DFT results

With r2SCAN shifted to the HSE06 gap+SOC, we obtain for Na4OAt2 in No. 139 a direct-transition absorption onset at α = 1 × 10⁴ cm⁻¹ of 2.82 eV, a calculated absorption onset relative to the band gap of 0.04 eV, a direct-transition absorption onset at α = 10 × 10⁴ cm⁻¹ of 4.21 eV, a 589 nm absorption coefficient due to k-conserving transitions of 0.00 per μm and a limiting efficiency of a 0.5-micrometre-thick solar cell based on the direct absorption spectrum of 6.6 %.

With r2SCAN+rVV10, we obtain for Rb4OsN3 in No. 2 an effective electron mass at 17° to the [1−10] direction of 0.75 m0, an effective electron mass at 5° to the [110] direction of 1.1 m0 and an effective electron mass at 17° to the ab-plane normal of 1.9 m0.